Simulation summary

Within r2SCAN, Cd₂HgMg₃Te₆ (Cm, No. 8) (uniaxial strain ∥ [100]: -3%) is found to have an average electron effective mass of 0.15 m_0. Within mTASK, Ba₂O₉SrTiZr₂ (P3̄m1, No. 164) (at the lattice parameters of Ba₂SrZr₂PbO₉) is found to have an average electron effective mass of 0.83 m_0. Within GAM, C22H24S2 (P-1) (remark: doubtful) is found to have an average electron effective mass of 4.67 m_0. Cu₂F₁₂Mg (P4̄m2, No. 115) (under 2 GPa) was studied in r2SCAN+rVV10 (remark: doubtful), where its average electron effective mass equals 0.71 m_0. PbHfS3 (R3c) (-0.8% biaxial strain in the (0001) plane) was studied in PBEsol, where its average electron effective mass equals 0.37 m_0. Within PBEsol, BaSrZr2As4O16 (C2/m) (+2.4% shear strain between [010] and [001]) (remark: doubtful: the differences between the cells may be largely numerical noise or rounding) is found to have an average electron effective mass of 0.89 m_0. CdHg₂S₄Zn (Ama2, No. 40) was studied in r2SCAN, where its average electron effective mass equals 0.09 m_0. C2H6Hg (P21/c) (+3.38% shear strain between [001] and [010]) was studied in HSE06+D3, where its average electron effective mass equals 0.95 m_0. Within r2SCAN, KNaRbSb (P6̄m2, No. 187) is found to have an average electron effective mass of 0.16 m_0. KSe₄TaTl₂ (I4̄2m, No. 121) (at the lattice parameters of RbTl₂TaSe₄) was studied in GAM, where its average electron effective mass equals 2.38 m_0. Within r2SCAN, tungsten trioxide (WO₃) (P4/nmm, No. 129) (+4.5% shear deformation between [100] and [001]) (remark: doubtful) is found to have an average electron effective mass of 0.27 m_0. In experiments on unstrained WO3 (P21/c), the electron mass is 0.9 m_e (298 K, approximate value). cesium hexafluorobromate (CsBrF₆) (R3̄m, No. 166) was studied in r2SCAN (remark: doubtful), where its average electron effective mass equals 1.94 m_0. Ge₂S₂SnTe (P3m1, No. 156) was studied in TASK, where its average electron effective mass equals 0.23 m_0. Within mBJ, HfMnO₉Sr₃Ti (P3m1, No. 156) (remark: doubtful) is found to have an average electron effective mass of 1.07 m_0. Within r2SCAN, Ba3Sc2Cu2O5S2 (I4/mmm) (-0.5% biaxial strain in the (110) plane) is found to have an average electron effective mass of 0.46 m_0. LiTiNO (Pmmn) was studied in r2SCAN-L (remark: doubtful), where its average electron effective mass equals 0.94 m_0. Within TASK, chlorine (Cl) (Cmce, No. 64) (under 1.5 GPa) (remark: doubtful) is found to have an average electron effective mass of 3.38 m_0. Within vdW-DF2, C₂N₄Si (Pn3̄m, No. 224) ((001)-plane biaxial strain: +3%) is found to have an average electron effective mass of 0.84 m_0. CaF₆Re (R3̄m, No. 166) was studied in PBEsol (remark: doubtful: two programs disagree under PBEsol), where its average electron effective mass equals 4.75 m_0. Al₂Be₈CoIr (P4̄m2, No. 115) (uniaxial strain ∥ [100]: -1%) was studied in r2SCAN, where its average electron effective mass equals 0.37 m_0. Within BEEF-vdW, scandium(III) selenide (Sc₂Se₃) (Fddd, No. 70) (uniaxial strain ∥ [001]: +1.5%) (remark: doubtful) is found to have an average electron effective mass of 0.48 m_0. chlorine pentafluoride (ClF₅) (Cmc2₁, No. 36) was studied in r2SCAN+D3(BJ) (remark: doubtful: two programs disagree under rev-vdW-DF2), where its average electron effective mass equals 6.19 m_0. Mg₄SeSnTe₄ (Cm, No. 8) was studied in GLLB-SC, where its average electron effective mass equals 0.87 m_0. Within LDA, H2Ca2O3 (P-3m1) is found to have an average electron effective mass of 0.50 m_0.